DFT results

rev-vdW-DF2//r2SCAN+rVV10 predicts that the etch step *Ti + *OH + HF(g) → *Ti-F + H2O(g) (HF turning OH into H2O; once the site has reacted with 1 HF) on (110) face of rutile TiO2 without adsorbates (1.15 nm² surface cell) (remark: not checked against measurements; a better way to the gas may need less; sensitive to the slab's thickness) has a desorption energy of the gaseous reaction product of 1.49 eV.
HSE06-D3(BJ)//r2SCAN+rVV10 predicts that the reaction O-H* + Zr(NMe2)4 → O-Zr(NMe2)3* + HNMe2 (first ligand exchange) on monoclinic HfO2(-111) with a hydroxylated surface: terminal OH 2.3 nm⁻², bridging OH 2.3 nm⁻², H2O 2.3 nm⁻² (1.31 nm² surface cell) (remark: not checked against measurements; includes a rearrangement after desorption; other bonds change too) has an energy cost of desorbing the gaseous product from the surface of -0.25 eV.